m-zirconium dioxide, pair made of substitutional silicon on the zirconium site and substitutional carbon on the oxygen site, charge -2, on the O site with 4 Zr at 2.15 to 2.27 Å, atom: Zr with 6 O at 2.13 to 2.27 Å and 1 C at 2.25 Å, 2.3 Å from the defect by PBEsol ΔSCF on r2SCAN geometries (remark: such values missed their lab check, which had only other elements) => Zr 3d core-level shift relative to the perfect crystal -1.15 eV
HZO (HfZrO4) [Pc, #7], pair made of the oxygen vacancy and substitutional yttrium on the hafnium site, polar orthorhombic phase, Hf and Zr in alternate (001) planes, charge +1, on the O site with 2 Hf at 2.04 to 2.13 Å and 1 Zr at 2.17 Å, atom: Zr with 6 O at 2.01 to 2.18 Å, 2.4 Å from the defect by PBEsol ΔSCF on r2SCAN geometries (remark: such values missed their lab check, which had only other elements) => Zr 3d core-level shift relative to the perfect crystal 0.16 eV
orthorhombic Hf0.5Zr0.5O2(100) on amorphous Al2O3, Zr atom (bonded to 7 O at 2.04 to 2.29 Å; 6.4 Å into the orthorhombic Hf0.5Zr0.5O2 from the interface) in a stack by PBEsol ΔSCF on HSE06 geometries (remark: atoms' shifts narrowly missed their lab check; one small model of the interface; the alloy is an ordered stand-in) => Zr 3d binding energy shift with respect to the average peak position within the orthorhombic Hf0.5Zr0.5O2 -0.09 eV, initial-state part of the Zr 3d shift (relative to the mean line inside the orthorhombic Hf0.5Zr0.5O2) -0.08 eV, final-state (screening) part of the Zr 3d shift (relative to the mean line inside the orthorhombic Hf0.5Zr0.5O2) -0.01 eV
ZrO2/SiO2/Si(001), Zr atom (bonded to 5 O at 1.90 to 2.21 Å; 2.8 Å into the amorphous ZrO2 from the SiO2/ZrO2 interface nearest the channel's lower face) in a stack by PBEsol ΔSCF on HSE06 geometries (remark: atoms' shifts narrowly missed their lab check; one small model of the interface; a final state kept from drawing electrons into an empty level) => Zr 3d core-level shift with respect to the mean binding energy in the a-ZrO2 interior -0.04 eV, initial-state Zr 3d core-level shift with respect to the average line position inside the a-ZrO2 -0.16 eV, final-state contribution to the Zr 3d core-level shift relative to the mean line inside the amorphous ZrO2 0.12 eV